Computed values

With r2SCAN+rVV10, we obtain for ScAs<sub>3</sub>Se<sub>6</sub> (space group P2<sub>1</sub>/m, No. 11) a magnetic moment of 0.0 μB per atom.

With r2SCAN+U, we obtain for CuFe<sub>2</sub>O<sub>4</sub> (space group Imma, No. 74) a magnetic moment of 0.0 μB per atom. Experimentally, CuFe2O4 (spinel, Fd-3m) has a saturation moment per atom of 0.186 μB (0 K).

With r2SCAN+U, we obtain for Ni3ZrO5 (space group Cm) a magnetic moment of 0.0 μB per atom.

With r²SCAN, we obtain for GaRhF<sub>6</sub> (space group C2/m, No. 12) a magnetic moment of 0.0 μB per atom.

With r2SCAN+U, we obtain for Ca7Cu17O24 (space group Pmm2) a magnetic moment of 0.0 μB per atom.

Calculations on MgNb<sub>2</sub>N<sub>4</sub> (space group P4<sub>1</sub>2<sub>1</sub>2, No. 92) with r²SCAN yield a magnetic moment of 0.0 μB per atom.

With r²SCAN, we obtain for Ca<sub>2</sub>MnAl<sub>3</sub> (space group R-3m, No. 166) a magnetic moment of 0.0 μB per atom.

Calculations on Fe<sub>2</sub>O(AsF<sub>6</sub>)<sub>4</sub> (space group Pmc2<sub>1</sub>, No. 26) with r2SCAN+U+rVV10 yield a magnetic moment of 0.0 μB per atom.

Calculations on BaSrZr<sub>2</sub>O<sub>6</sub> (space group I-42m, No. 121) with r²SCAN yield a magnetic moment of 0.0 μB per atom.

Calculations on Li<sub>3</sub>CoRh<sub>2</sub>O<sub>6</sub> (space group C2/m, No. 12) with r2SCAN+U yield a magnetic moment of 0.0 μB per atom.

Calculations on ScInSb<sub>2</sub> (space group P2/m, No. 10) with r2SCAN+rVV10 yield a magnetic moment of 0.0 μB per atom.

Calculations on Cu<sub>3</sub>VO<sub>5</sub> (space group P2/m, No. 10) with r2SCAN+U (remark: the magnetic order is undecided) yield a magnetic moment of 0.1 μB per atom.